Computed values

Compound; Case; Method; Remark; Atomic s spin population ρ_s in the PAW sphere [electrons]; p contribution to the atom's net spin in its projector augmented-wave (PAW) sphere [electrons]; on-site d spin population (PAW sphere) [electrons]
reduced-density amorphous InGaZnO4 (ρ = 5.24 g cm⁻³); "In atom (neighbours O at 2.07, 2.08, 2.16 and 2.18 Å; nearest metal In at 3.15 Å; 1.9 Å from the defect) at an O vacancy (charge +1; the missing O was bonded to 2 In and 1 Ga; nearest metals In at 1.9 Å, In at 2.0 Å, Ga at 2.1 Å, Ga at 2.9 Å and In at 3.5 Å)"; r2SCAN; "a learned potential made the glass; this form is never the stable one in HSE06"; 0.034; 0.044; 0.016